HSE06 on r²SCAN geometries predicts that an O atom (bonded to 1 In and 2 Ga; 2.58 Å from the defect) at an O vacancy holding one H (charge -1; as H on metal; the missing O was bonded to 3 In; nearest metals In at 1.9 Å, In at 1.9 Å, In at 2.0 Å, Zn at 2.9 Å and Ga at 3.5 Å) in a-InGaZnO4 (cooling rate 3 K/ps) (remark: such values missed their lab check; a learned potential made the glass; metals trap two of the electrons, and in HSE06 such forms are almost never as stable as charge +1; includes a lasting rearrangement of the glass) has a ¹⁷O quadrupolar coupling constant C_Q of 6.34 MHz.